Calculated properties

At the DFT-HSE06 level, Al₄Si₄C₇ (space group #166) shows a calculated band gap Eg of 1.63 eV.

According to DFT-HSE06, CsBiS₂O₈ (space group #150) has a calculated band gap Eg of 5.93 eV.

At the DFT-r2SCAN level, Ir₂LuB₂ (space group #139) shows a calculated band gap Eg of 0.00 eV.

At the r2SCAN+rVV10 level, Hg₃SeO₁₀Te₂ (space group #4) shows a calculated band gap Eg of 2.64 eV.